1. HfAuAl in F-43m: PBEsol on HSE06 bands with spin–orbit coupling electron mobility at 300 K (mean over directions) 367.2 cm²/(V s), electron mobility at 300 K (in the strained plane, on average) 367.2 cm²/(V s), electron mobility at 300 K (normal to the strained plane) 367.2 cm²/(V s)
2. LiZrIrSi in F-43m: PBEsol on HSE06 bands with spin–orbit coupling electron mobility at 300 K (mean over directions) 178.9 cm²/(V s), hole mobility at 300 K (mean over directions) 57.93 cm²/(V s)
3. Li<sub>2</sub>CsP in #166: PBEsol on HSE06 bands with spin–orbit coupling electron mobility at 300 K (mean over directions) 79.07 cm²/(V s), electron mobility at 300 K (in the basal plane) 70.16 cm²/(V s), electron mobility at 300 K (along c) 96.88 cm²/(V s)
4. half-Heusler PdScSb: PBEsol on HSE06 bands with spin–orbit coupling electron mobility at 300 K (mean over directions) 95.30 cm²/(V s), electron mobility at 300 K (in the strained plane, on average) 95.30 cm²/(V s), electron mobility at 300 K (normal to the strained plane) 95.31 cm²/(V s), hole mobility at 300 K (mean over directions) 617.1 cm²/(V s), hole mobility at 300 K (in the strained plane, on average) 617.1 cm²/(V s), hole mobility at 300 K (normal to the strained plane) 617.1 cm²/(V s)
5. AgScTe<sub>2</sub> in #156: PBEsol on HSE06 bands with spin–orbit coupling electron mobility at 300 K (mean over directions) 32.43 cm²/(V s), electron mobility at 300 K (in the basal plane) 32.86 cm²/(V s), electron mobility at 300 K (along c) 31.56 cm²/(V s), hole mobility at 300 K (mean over directions) 240.3 cm²/(V s), hole mobility at 300 K (in the basal plane) 287.9 cm²/(V s), hole mobility at 300 K (along c) 145.3 cm²/(V s)
6. scandium sesquiselenide in #71: PBEsol on HSE06 bands with spin–orbit coupling electron mobility at 300 K (mean over directions) 87.47 cm²/(V s), electron mobility at 300 K (along the stress) 37.53 cm²/(V s), electron mobility at 300 K (across the stress, on average) 112.5 cm²/(V s), hole mobility at 300 K (mean over directions) 158.0 cm²/(V s), hole mobility at 300 K (along the stress) 138.9 cm²/(V s), hole mobility at 300 K (across the stress, on average) 167.6 cm²/(V s)
7. Al<sub>2</sub>InP<sub>2</sub>As in #119, -1.5% biaxial strain in the (110) plane: PBEsol on HSE06 bands with spin–orbit coupling electron mobility at 300 K (mean over directions) 410.6 cm²/(V s), electron mobility at 300 K (in the strained plane, on average) 352.2 cm²/(V s), electron mobility at 300 K (normal to the strained plane) 527.5 cm²/(V s), hole mobility at 300 K (mean over directions) 311.2 cm²/(V s), hole mobility at 300 K (in the strained plane, on average) 340.8 cm²/(V s), hole mobility at 300 K (normal to the strained plane) 252.0 cm²/(V s)
8. AlSiS in #166, +0.75% biaxial strain in the (0001) plane: PBEsol on HSE06 bands with spin–orbit coupling (remark: doubtful) electron mobility at 300 K (mean over directions) 56.82 cm²/(V s), electron mobility at 300 K (normal to the strained plane) 41.85 cm²/(V s), hole mobility at 300 K (normal to the strained plane) 0.000 cm²/(V s)
9. carborundum in #136, -0.8% biaxial strain in the (001) plane: PBEsol on HSE06 bands with spin–orbit coupling electron mobility at 300 K (mean over directions) 1672 cm²/(V s), electron mobility at 300 K (in the strained plane, on average) 1869 cm²/(V s) [experiment: unstrained SiC (hexagonal, P63mc): electron mobility = 0.04 m²/(V s)]
10. zirconium orthogermanate in #65: PBEsol on HSE06 bands with spin–orbit coupling electron mobility at 300 K (mean over directions) 196.6 cm²/(V s), electron mobility at 300 K (along the stress) 199.0 cm²/(V s), electron mobility at 300 K (across the stress, on average) 195.4 cm²/(V s)
11. AlBP<sub>2</sub> in #115: PBEsol on HSE06 bands with spin–orbit coupling electron mobility at 300 K (mean over directions) 277.9 cm²/(V s), electron mobility at 300 K (in the basal plane) 242.8 cm²/(V s), electron mobility at 300 K (along c) 348.3 cm²/(V s), electron mobility at 300 K (along the stress) 242.8 cm²/(V s), electron mobility at 300 K (across the stress, on average) 295.5 cm²/(V s), hole mobility at 300 K (in the basal plane) 473.2 cm²/(V s)
12. beryllium selenide in #164: PBEsol on HSE06 bands with spin–orbit coupling electron mobility at 300 K (mean over directions) 143.7 cm²/(V s), electron mobility at 300 K (in the basal plane) 197.1 cm²/(V s), hole mobility at 300 K (mean over directions) 192.2 cm²/(V s), hole mobility at 300 K (in the basal plane) 263.7 cm²/(V s), hole mobility at 300 K (along c) 49.34 cm²/(V s)